Simulation summary

| Compound | Symmetry | System | Method | Remark | Work function [eV] |
|---|---|---|---|---|---|
| W2MoSi6 (001) | C222, No. 21 | film thickness 13.2 Å | DFT-PBE | - | 4.3 |
| Pt2GeSi | Pmn21 | (100) surface, 3.6 Å film | DFT (LDA) | doubtful | 5.0 |
| ZrTi2N3 | Immm | (010) surface, 4.4 Å film | DFT-PBEsol | - | 2.6 |
| TiPdSi2 (010) | Pmc21, No. 26 | film thickness 14.3 Å | DFT (r2SCAN) | - | 4.7 |
| Hf3ZrCN (010) | Amm2, No. 38 | film thickness 3.8 Å | DFT-PBEsol | - | 3.7 |
| CoAgAl2 (110) | P4/mmm, No. 123 | film thickness 6.0 Å | DFT (LDA) | doubtful | 4.8 |
| D019 Ti3In (0001) | P63/mmc, No. 194 | film thickness 7.1 Å | DFT-PBEsol | - | 4.3 |
| MnFeSeTe | Pmm2 | sheet, 2 layers | PBE+D3(BJ) | doubtful | 4.2 |